Crystal; System; Method; Remark; Result
Q³ α-cristobalite SiO2(101) surface (4.9 SiOH nm⁻²); "band of the bend of CH bonded to two C and Hf (the 5th highest in wavenumber of 5 such; 3 modes per cell) at the reacting site before the step O-Hf(C5H5)(OH)2* + H2O → O-Hf(OH)3* + CpH (earlier: HfCp(NMe2)3 binds at O-H and loses NMe2 as HNMe2, then H2O replaces the grafted group's NMe2 with OH, releasing HNMe2 (twice)), 1.6 nm² supercell"; r²SCAN+rVV10; such values missed their lab check in r2SCAN+rVV10; "harmonic band position averaged over modes with intensities as weights 819 cm-1; harmonic wavenumber after deuteration (H → D) 635 cm-1"
β-Si3N4(0001) with 6.0 NH2 and 6.0 NH per nm²; "band of the bend of CH bonded to two C (the 9th highest in wavenumber of 9 such; one mode per cell) at the reacting site after the step N-H* + SiPh(OMe)3 → N-SiPh(OMe)2* + MeOH, 1.5 nm² cell"; r²SCAN+rVV10; "such values missed their lab check in r2SCAN+rVV10; the product may have lower forms"; "harmonic vibrational frequency 717 cm-1; harmonic wavenumber after deuteration (H → D) 551 cm-1"
pristine Ru(0001) slab; band of the symmetric N-H stretch of NH2 bonded to two Ru (one mode per cell) at the reacting site before the step NH2* → NH* + H* (earlier: NH2 is adsorbed alone), 1.0 nm² supercell; r²SCAN+rVV10; such values missed their lab check in r2SCAN+rVV10; "harmonic vibrational frequency 3406 cm-1; ν_anh (Morse estimate) 3237 cm-1; harmonic wavenumber after deuteration (H → D) 2460 cm-1"
α-gallium nitride; B_Ga, charge +1, C3v symmetry, local vibrational mode: the 3rd highest of 6, mostly of atoms other than the defect's B, in a phonon gap; HSE06 at r²SCAN's lattice; its lab check passed, but had no case like this; harmonic frequency 500 cm-1
monoclinic hafnium oxide; (H_i + W_Hf) complex, charge 0, C1 symmetry, local vibrational mode: the highest of 3, mainly a stretch of W-H; RPBE at r²SCAN's lattice; -; harmonic frequency 2088 cm-1
otherwise H-passivated Si(001)-(2×1) surface; "band of the Si-O stretch of OH bonded to Si (mixed with the bend of OH bonded to Si; motion of the slab's own bonds; the lower in wavenumber of 2 such; one mode per cell) at the reacting site after the step H2O(g) → OH* + H* (at the two atoms of one dimer (bare Si and bare Ge)), 2.4 nm² supercell"; PBEsol; the product may have lower forms; harmonic vibrational frequency 768 cm-1
amorphous InGaZnO4 with 6.9 OH per nm²; band of the O-H stretch of hydrogen-bonded OH bonded to Si (one mode per cell) at the reacting site after the step O-SiH2(NEt2)* + H2O → O-SiH2(OH)* + HNEt2 (earlier: SiH2(NEt2)2 binds at O-H and loses NEt2 as HNEt2), 1.2 nm² cell; rev-vdW-DF2; "such values missed their lab check in r2SCAN+rVV10; one small patch, and a learned potential made the glass; the product may have lower forms"; harmonic vibrational frequency 2950 cm-1